| formula | system | functional | remark | interatomic potential at 1.1 Å [eV] | interatomic potential at 1.2 Å [eV] | interatomic potential at 1.3 Å [eV] | interatomic potential at 1.4 Å [eV] | interatomic potential at 1.5 Å [eV] | interatomic potential at 1.6 Å [eV] |
|---|---|---|---|---|---|---|---|---|---|
| pair of neutral Br and Bi atoms in vacuum | lowest-energy state found, with respect to the isolated atoms | scalar-relativistic Hartree-Fock | not checked against measurements; lacks spin-orbit coupling, which matters here | 174.5 | 116.5 | 78.89 | 53.68 | 36.36 | 24.33 |